Crystal; Case; Theory; Remark; Shortest lattice parameter of the pseudocubic cell [Å]; Median of the three pseudocubic lattice parameters [Å]; Largest pseudocubic lattice parameter [Å]
monoclinic (P21/c) Hf0.5Zr0.5O2 with Gd on 6.25% of the cation sites, Ce on 3.12% of the cation sites and compensating vacancies on 1.56% of the O sites; stress-free, one quasi-random Zr15Hf14Gd2CeO63 cell; DFT (r2SCAN); not checked against measurements; 5.188; 5.220; 5.360
antipolar orthorhombic (Pbca) Hf₀.₅Zr₀.₅O₂ doped with 9.38 cat.% Co, charge-compensated by oxygen vacancies on 4.69% of the O sites; zero stress, one Zr₁₅Hf₁₄Co₃O₆₁ special quasirandom structure (SQS); r2SCAN+rVV10; not checked against measurements; 5.026; 5.101; 5.186
t-phase HfO₂ (P42/nmc) with 6.25% Nd (cation-site basis) and 1.56% compensating O vacancies (O-site basis); film constrained in plane to the (111) net of the polar phase, biaxially strained by -2%, own lowest-energy orientation, alloy modeled by one Hf₃₀Nd₂O₆₃ SQS; DFT (LDA); "not checked against measurements; the tetragonal cell is distorted, and is tetragonal only on average"; 5.030; 5.044; 5.099
antipolar orthorhombic (Pbca) HfO₂ doped with 9.38 cat.% Cd, charge-compensated by oxygen vacancies on 4.69% of the O sites; zero stress, one Hf₂₉Cd₃O₆₁ special quasirandom structure (SQS); DFT-PBEsol; not checked against measurements; 5.022; 5.096; 5.180
tetragonal (P42/nmc) Hf0.5Zr0.5O2 with Y on 6.25% of the cation sites, Gd on 6.25% of the cation sites and compensating vacancies on 3.12% of the O sites; stress-free, one quasi-random Hf14Zr14Y2Gd2O62 cell; r2SCAN+rVV10; "not checked against measurements; the tetragonal cell is distorted, and is tetragonal only on average; nearer to cubic than to tetragonal"; 5.120; 5.131; 5.133
monoclinic (P21/c) HfO2 with Y on 12.5% of the cation sites and F on 6.25% of the anion sites; stress-free, one quasi-random Hf28Y4O60F4 cell; DFT-PBEsol; not checked against measurements; 5.159; 5.198; 5.315
monoclinic Hf₀.₅Zr₀.₅O₂, space group P21/c, doped with magnesium (6.25% of cation sites) and containing 3.12% compensating oxygen vacancies; film constrained in plane to the (111) net of the polar phase, biaxially strained by +2%, own lowest-energy orientation, alloy modeled by one Hf₁₅Zr₁₅Mg₂O₆₂ SQS; DFT-PBEsol; not checked against measurements; 4.956; 5.123; 5.289
monoclinic (P21/c) ZrO2 with Si on 6.25% of the cation sites; clamped to the polar phase's (001) plane at -2% biaxial strain, in its own lowest orientation, one quasi-random Zr30Si2O64 cell; DFT (LDA); "not checked against measurements; the monoclinic phase is strongly distorted"; 4.904; 5.132; 5.360
scandium and fluorine co-doped monoclinic HfO₂ (P21/c) with cation-site and anion-site dopant fractions of 3.12% and 1.56% respectively; zero stress, one Hf₃₁ScO₆₃F special quasirandom structure (SQS); DFT-PBEsol; not checked against measurements; 5.100; 5.172; 5.273
polar orthorhombic (Pca21) HfO₂ with Ca on 3.12% of the cation sites and compensating vacancies on 1.56% of the O sites; film constrained in plane to the (111) net of the polar phase, biaxially strained by +2%, own lowest-energy orientation, alloy modeled by one Hf₃₁CaO₆₃ SQS; DFT-PBEsol; not checked against measurements; 5.064; 5.091; 5.278
tetragonal (P42/nmc) ZrO2 with Er on 6.25% of the cation sites and compensating vacancies on 1.56% of the O sites; clamped to the polar phase's (111) plane at +2% biaxial strain, in its own lowest orientation, one quasi-random Zr30Er2O63 cell; DFT (LDA); "not checked against measurements; the tetragonal cell is distorted, and is tetragonal only on average"; 5.076; 5.092; 5.169
Ti-doped m-Hf₀.₅Zr₀.₅O₂ (P21/c), 9.38 cat% Ti; zero stress, one Zr₁₅Hf₁₄Ti₃O₆₄ special quasirandom structure (SQS); DFT-PBEsol; not checked against measurements; 5.084; 5.168; 5.269
antipolar Pbca ZrO₂ co-doped with 3.12% Al and 3.12% Gd on the cation sublattice and charge-compensated by 1.56% vacancies on the O sublattice; zero stress, one Zr₃₀AlGdO₆₃ special quasirandom structure (SQS); DFT (LDA); not checked against measurements; 4.992; 5.040; 5.203
monoclinic ZrO₂ (P21/c) with Al on 6.25% of its metal sites, 1.56% of its O sites vacant as charge compensation and an extra 3.12% vacant without it; zero stress, one Zr₃₀Al₂O₆₁ special quasirandom structure (SQS); DFT (LDA); not checked against measurements; 5.069; 5.148; 5.209
yttrium and niobium co-doped ZrO₂, monoclinic P21/c polymorph, 3.12% and 3.12% of cation sites respectively; zero stress, one Zr₃₀YNbO₆₄ special quasirandom structure (SQS); DFT-PBEsol; not checked against measurements; 5.131; 5.213; 5.297
monoclinic HfO₂, space group P21/c, doped with scandium (6.25% of cation sites) and containing 1.56% compensating oxygen vacancies; film constrained in plane to the (001) net of the polar phase, biaxially strained by -1%, own lowest-energy orientation, alloy modeled by one Hf₃₀Sc₂O₆₃ SQS; r2SCAN+rVV10; not checked against measurements; 4.969; 5.172; 5.291
HfO₂, tetragonal, S.G. P42/nmc, cation sites 12.5% Ga and 12.5% Nb; zero stress, one Hf₂₄Ga₄Nb₄O₆₄ special quasirandom structure (SQS); hybrid DFT (HSE06); "not checked against measurements; the tetragonal cell is distorted, and is tetragonal only on average"; 5.009; 5.032; 5.317
antipolar orthorhombic (Pbca) HfO2 with Sc on 6.25% of the cation sites and Nb on 6.25% of the cation sites; stress-free, one quasi-random Hf28Sc2Nb2O64 cell; DFT-PBEsol; not checked against measurements; 4.978; 5.037; 5.207
t-phase ZrO₂ (P42/nmc) with 6.25% La (cation-site basis) and 1.56% compensating O vacancies (O-site basis); film constrained in plane to the (111) net of the polar phase, biaxially strained by -2%, own lowest-energy orientation, alloy modeled by one Zr₃₀La₂O₆₃ SQS; DFT (r2SCAN); "not checked against measurements; the tetragonal cell is distorted, and is tetragonal only on average"; 5.127; 5.129; 5.277
antipolar orthorhombic (Pbca) HfO2 with La on 6.25% of the cation sites and compensating vacancies on 1.56% of the O sites; stress-free, one quasi-random Hf30La2O63 cell; DFT (r2SCAN); not checked against measurements; 5.036; 5.109; 5.261
t-phase HfO₂ (P42/nmc) with 3.12% Ba (cation-site basis) and 1.56% compensating O vacancies (O-site basis); film constrained in plane to the (111) net of the polar phase, biaxially strained by +1%, own lowest-energy orientation, alloy modeled by one Hf₃₁BaO₆₃ SQS; DFT-PBEsol; "not checked against measurements; the tetragonal cell is distorted, and is tetragonal only on average"; 5.106; 5.111; 5.132
antipolar orthorhombic (Pbca) HfO₂ doped with 6.25 cat.% Al, charge-compensated by oxygen vacancies on 1.56% of the O sites; zero stress, one Hf₃₀Al₂O₆₃ special quasirandom structure (SQS); DFT (LDA); not checked against measurements; 4.939; 4.978; 5.146
monoclinic ZrO₂, space group P21/c, doped with barium (3.12% of cation sites) and containing 1.56% compensating oxygen vacancies; film constrained in plane to the (001) net of the polar phase, biaxially strained by 0%, own lowest-energy orientation, alloy modeled by one Zr₃₁BaO₆₃ SQS; DFT-PBEsol; not checked against measurements; 5.052; 5.276; 5.293
antipolar orthorhombic (Pbca) ZrO2 with Si on 6.25% of the cation sites and uncompensated vacancies on 3.12% of the O sites; stress-free, one quasi-random Zr30Si2O62 cell; DFT (r2SCAN); not checked against measurements; 5.026; 5.103; 5.246